{"formula": "bare Ru(0001) surface", "case": "C atom (bonded to 3 H and C; one of 3 alike) of intact adsorbed NEt3, at a coverage of 0.99/nm²", "xc": "r²SCAN ΔSCF on r²SCAN+rVV10 geometries", "remark": "not checked against measurements", "initial-state part of the C 1s shift (relative to C bonded to 3 H and C in gaseous NEt3, after adding the adsorbate-free surface's work function) [eV]": 1.97}
{"formula": "pristine TiN (100) facet", "case": "C atom (bonded to 2 H, N and C) of intact adsorbed BuNH2, at a coverage of 0.86/nm²", "xc": "r²SCAN ΔSCF on r²SCAN+rVV10 geometries", "remark": "not checked against measurements", "initial-state part of the C 1s shift (relative to C bonded to 2 H, N and C in gaseous BuNH2, after adding the adsorbate-free surface's work function) [eV]": 0.99}